{"formula": "interface between Nb (110) and TiO2-terminated SrTiO₃ (001)", "xc": "r2SCAN+rVV10", "remark": "this method failed a lab check: a work of adhesion's change between two substrates", "interfacial work of separation [J/m²]": 2.57, "work of adhesion (limited to the metal's work of cohesion) [J/m²]": 2.57, "Young's contact angle [deg]": 87.9}
{"formula": "film of F-43m AlAs (110) on P-4m2 AlInP₂ (112) [zincblende (110)]", "xc": "r2SCAN+rVV10", "interfacial work of separation [J/m²]": 2.00, "shortest film–substrate distance [Å]": 2.36, "interface dipole barrier [eV]": 0.0591}
{"formula": "film of Fm-3m MgO (100) on C2/m As₂Te₃ (100)", "xc": "r2SCAN+rVV10", "interfacial work of separation [J/m²]": 0.224, "shortest film–substrate distance [Å]": 3.33, "interface dipole barrier [eV]": -0.199}
{"formula": "Pm-3n Nb3Ge(100) on I4/mmm Ca4P2O(001)", "xc": "r2SCAN+rVV10", "remark": "this method failed a lab check: work of separation", "interfacial work of separation [J/m²]": 1.84}
{"formula": "film of Fm-3m NaCl (100) on C2/c CaGa₄O₇ (110)", "xc": "r2SCAN+rVV10", "interfacial work of separation [J/m²]": 0.811, "shortest film–substrate distance [Å]": 2.20, "interface dipole barrier [eV]": -0.966}
{"formula": "film of Fm-3m CaS (100) on P4/nmm TmOI (001)", "xc": "r2SCAN+rVV10", "interfacial work of separation [J/m²]": 0.351, "shortest film–substrate distance [Å]": 3.47, "interface dipole barrier [eV]": 0.452}
{"formula": "Fm-3m Th(111) on P6322 CaTa4O11(11-20)", "xc": "r2SCAN+rVV10", "remark": "this method failed a lab check: work of separation", "interfacial work of separation [J/m²]": 2.14}
{"formula": "film of Fm-3m BaTe (100) on Fm-3m SrSe (100)", "xc": "r2SCAN+rVV10", "interfacial work of separation [J/m²]": 0.353, "shortest film–substrate distance [Å]": 3.37, "interface dipole barrier [eV]": 0.182}
{"formula": "film of Pm-3m ScPt (110) on P4₂/mnm GeO₂ (100)", "xc": "r2SCAN+rVV10", "remark": "this method failed a lab check: work of separation", "interfacial work of separation [J/m²]": 2.53}
{"formula": "film of P4/nmm LaOF (001) on R-3m CuCrO₂ (1-102)", "xc": "r2SCAN+rVV10", "interfacial work of separation [J/m²]": 1.58, "shortest film–substrate distance [Å]": 1.96, "interface dipole barrier [eV]": -0.486}
{"formula": "film of Pm-3m KTaO₃ (110) on Amm2 BaTiO₃ (010), fit 2", "xc": "r2SCAN+rVV10", "interfacial work of separation [J/m²]": 2.85, "shortest film–substrate distance [Å]": 2.04, "interface dipole barrier [eV]": 0.569}
{"formula": "film of Fm-3m Na₂Se (111) on R-3m Ba₃As₂O₈ (0001)", "xc": "r2SCAN+rVV10", "interfacial work of separation [J/m²]": 0.604, "shortest film–substrate distance [Å]": 2.27, "interface dipole barrier [eV]": 1.91}
{"formula": "film of P-62m Pd₂Si (11-21) on R-3m LiCoO₂ (0001)", "xc": "r2SCAN+rVV10", "remark": "this method failed a lab check: work of separation", "interfacial work of separation [J/m²]": 0.860}
{"formula": "film of P-6m2 WC (11-20) on I4/mcm Mo₅Si₃ (110), fit 2", "xc": "r2SCAN+rVV10", "interfacial work of separation [J/m²]": 4.71, "shortest film–substrate distance [Å]": 1.91, "work function difference (film minus the substrate) [eV]": -0.158}
{"formula": "film of Fm-3m Rh (111) on I4/mmm Pt₂Si (101)", "xc": "r2SCAN+rVV10", "interfacial work of separation [J/m²]": 3.21, "shortest film–substrate distance [Å]": 2.51, "work function difference (film minus the substrate) [eV]": 0.215}
{"formula": "I4/mmm Li2CN2(101) on P42/mnm TiO2(101)", "xc": "r2SCAN+rVV10", "interfacial work of separation [J/m²]": 0.939, "shortest film–substrate distance [Å]": 1.86, "interface dipole barrier [eV]": -1.62}
{"formula": "film of Fm-3m NaBr (100) on P6₃/mmc AgAlO₂ (10-10)", "xc": "r2SCAN+rVV10", "interfacial work of separation [J/m²]": 0.347, "shortest film–substrate distance [Å]": 2.68, "interface dipole barrier [eV]": -0.383}
{"formula": "film of Fm-3m NaCl (100) on R-3m RbPrSe₂ (10-14)", "xc": "r2SCAN+rVV10", "interfacial work of separation [J/m²]": 0.312, "shortest film–substrate distance [Å]": 2.99, "interface dipole barrier [eV]": -0.0355}
{"formula": "film of Fm-3m NaCl (100) on P2₁/c ZnAs₂ (100)", "xc": "r2SCAN+rVV10", "interfacial work of separation [J/m²]": 0.229, "shortest film–substrate distance [Å]": 3.04, "interface dipole barrier [eV]": -0.660}
{"formula": "C2/c LaNbO4(110) on P63mc CdS(11-20)", "xc": "r2SCAN+rVV10", "interfacial work of separation [J/m²]": 0.669, "shortest film–substrate distance [Å]": 2.19, "interface dipole barrier [eV]": -1.14}
{"formula": "film of P6₃/mmc MoSe₂ (0001) on P6₃/mmc WSe₂ (0001)", "xc": "r2SCAN+rVV10", "interfacial work of separation [J/m²]": 0.384, "shortest film–substrate distance [Å]": 3.70, "interface dipole barrier [eV]": 0.0948}
{"formula": "Ni(001) on TiO2(101) (anatase structure)", "xc": "r2SCAN+rVV10", "remark": "this method failed a lab check: a work of adhesion's change between two substrates", "interfacial work of separation [J/m²]": 1.44, "work of adhesion (limited to the metal's work of cohesion) [J/m²]": 1.44, "Young's contact angle [deg]": 120, "experimental value": "Ni on TiO2: work of adhesion = 1.76 J/m² (liquid metal, sessile drop)"}
{"formula": "film of Fm-3m Pt (100) on Fm-3m NaCl (100)", "xc": "r2SCAN+rVV10", "remark": "this method failed a lab check: work of separation", "interfacial work of separation [J/m²]": 0.636}
{"formula": "F-43m CuI(100) on R-3m CuCrO2(1-102)", "xc": "r2SCAN+rVV10", "interfacial work of separation [J/m²]": 0.534, "shortest film–substrate distance [Å]": 1.98, "interface dipole barrier [eV]": 1.15}